First-principles data

Q: What does LC-ωPBE-D3(BJ)/SMD//B3LYP-D4 give for the reaction of aqueous HF plus H3O⁺ that breaks the Hf–N bond in a HfF3-NH2 cluster representing the oxidized surface of hafnium nitride (pathway with the new ligand coordinating to the metal first, 3 additional explicit waters, preformed etchant complex at 1 mol/L) (remark: this method missed its lab check; the metal has fewer neighbors than in many solids, so may react far more easily than its film; the metal may hold too few waters; ωB97M-V's barriers on metals are below measured ones)?
A: The Δ‡G at 25 °C (greatest increase from the reactants or any preceding local minimum) is 52.4 kJ/mol and the log10 of the pseudo-first-order Eyring rate constant per bond in s⁻¹ at 25 °C and 1 mol/L preassociated etchant is 3.6.

Q: What does harmonic transition-state theory on optB88-vdW//rev-vdW-DF2 give for CH3C(O)2CHC(CH3)O* + O* → CH3C(O)2CHC(CH2)O* + OH* on Rh(100) (remark: the same calculation in rev-vdW-DF2 missed its lab check on barriers; a lower path, on which other bonds change too, may exist)?
A: The log10 of the site-normalized forward rate constant in s⁻¹ at unit coverages, 200 °C is 3.2, the log10 of the site-normalized forward rate constant in s⁻¹ at unit coverages, 300 °C is 4.7, the log10 of the site-normalized forward rate constant in s⁻¹ at unit coverages, 400 °C is 5.8 and the log10 of the site-normalized backward rate constant in s⁻¹ at unit coverages, 300 °C is 1.1.